Computed values

oxygen vacancy in amorphous In–Ga–Zn–O (In:Ga:Zn = 3:1:2), 168-atom sample no. 2; HSE06 (remark: a learned potential made the glass; not checked against measurements; the RPA puts such levels lower in energy); transition level below conduction band (+2/0, between each charge's most stable site): -0.39 eV